Calculated properties

monoclinic BaSrTiPbO6 (Cm) by GGA-PBE -> ΔE_mix vs. Imm2 BaSrPb2O6 and Imm2 BaSrTi2O6 26.27 meV per atom